With r2SCAN, we obtain for a Ge atom occupying an As lattice site in Cu3AsSSe3 (space group Cm) (1 in 4) a density of states within about 0.4 eV of the Fermi level of 0.352 states/eV per atom.

With HSE06, we obtain for the In3P2As(100) surface (space group C2) (12.6 Å film) a surface energy of 0.63 J/m².

Calculations on the La5SiTe4(110) surface (space group I4/m) (14.2 Å film) with TM (remark: doubtful: it includes the strain energy of another functional's geometry) yield a surface energy of 0.69 J/m².

With HSE03, we obtain for the CoAl(11-20) surface (space group P3m1) (5.3 Å film) a work function of 4.15 eV.

With LMBJ, we obtain for NaCu3ZrTe2S2 (space group Cmm2) a mean electron effective mass of 1.03 electron masses.

With rev-vdW-DF2, we obtain for VSn2TaTe8 (space group P2/m) a density of states within about 0.4 eV of the Fermi level of 0.569 states/eV per atom, a spin polarisation near the Fermi level of 18.29 % and a largest spin moment on one atom of 0.986 μB.

Calculations on a neutral Se vacancy in Tl3AsSe3 (space group R3m) (28-atom cell) with r2SCAN yield a mean outward shift of the defect site's first shell of neighbours of -0.636 Å and a largest shift of a host atom of 0.680 Å.

Calculations on Mg2PtPd3 (space group Cmmm) with PBEsol yield a bulk modulus of 143 GPa.

With r2SCAN, we obtain for the Ta3W2C5(001) surface (space group Immm) (15.5 Å film) a surface energy of 2.55 J/m².

With r2SCAN, we obtain for the Au3Ag7(100) surface (space group C2/m) (7.9 Å film) a surface energy of 1.09 J/m².

Calculations on a neutral native Ti interstitial in TiSnPtS6 (space group Cm) (27-atom cell, from the pure elements) with HSE06 (remark: doubtful: it includes the strain energy of another functional's geometry) yield a formation energy of -1.70 eV.

Calculations on a Hf atom occupying a Ta lattice site in TaIr2Cu (space group P4/mmm) (1 in 8) with r2SCAN yield a density of states within about 0.4 eV of the Fermi level of 0.250 states/eV per atom.

With HSE06, we obtain for a Sn atom occupying a Sb lattice site (site 1 of 3) in Al6P2AsSb3 (space group P3m1) (1 in 12) a calculated gap between filled and empty levels of 0.000 eV.

Calculations on a Hg atom occupying a Zn lattice site in Mg3Sc2Au2Zn (space group P-4m2) (1 in 4) with r2SCAN+rVV10 yield a density of states within about 0.4 eV of the Fermi level of 0.452 states/eV per atom.

With r2SCAN, we obtain for the L21 MnPd2Sn(110) surface (6.7 Å film) a density of states within about 0.2 eV of the Fermi level of 0.379 states/eV per atom and a largest spin moment on one atom of 4.482 μB.

With LDA, we obtain for Ni2AgAl3 (space group P3m1) a density of states within about 0.4 eV of the Fermi level of 0.499 states/eV per atom.

With PBEsol, we obtain for a Li atom occupying a Ga lattice site (5-fold site) in La2Au4ZnGa3 (space group P-4m2) (1 in 12) a density of states within about 0.4 eV of the Fermi level of 0.582 states/eV per atom.

Calculations on the (010) surface of Ca2AlTaO6 (space group P21/c) (10.8 Å film) with PBEsol yield a surface energy of 1.53 J/m².

Calculations on the Cs2SbOF5(100) surface (space group I4mm) (9.5 Å film) with HSE06 yield a surface energy of 0.11 J/m².

Calculations on the Y3NiZn2Al3(10-10) surface (space group P-62m) (12.0 Å film) with r2SCAN yield a calculated band gap of 0.00 eV.

With PBEsol, we obtain for NiVO4 (space group C2/c) a shear modulus (Hill average) of 48.89 GPa, a Young's modulus (Hill average) of 125.2 GPa, a largest spin moment on one atom of 0.727 μB, a Poisson's ratio (Hill average) of 0.281, a longitudinal speed of sound in a polycrystal of 6.039 km/s and a transverse speed of sound in a polycrystal of 3.335 km/s.

With LDA, we obtain for a sheet of ScAlCl6 (space group R3) (1 layer) a calculated band gap of 3.69 eV.

Calculations on the TiV6Mo5(010) surface (space group Cmmm) (12.9 Å film) with PBEsol yield a work function of 4.77 eV.

Calculations on the VMo6(0001) surface (space group R-3m) (18.8 Å film) with HISS yield a calculated band gap of 0.00 eV.